With r2SCAN+rVV10, we obtain for C6H10N2S2 (space group C2/c, no. 15) a gap slope with pressure of -103 meV/GPa, a computed gap slope with log volume of 1.38 eV, a computed least direct gap slope with log volume of 1.15 eV and a hydrostatic bulk modulus of 13.5 GPa.
With r2SCAN+rVV10, we obtain for C8H6N6NiZn (space group C2/c, no. 15) a gap slope with pressure of -3.7 meV/GPa, a computed gap slope with log volume of 0.05 eV, a computed least direct gap slope with log volume of 0.02 eV and a hydrostatic bulk modulus of 14.7 GPa.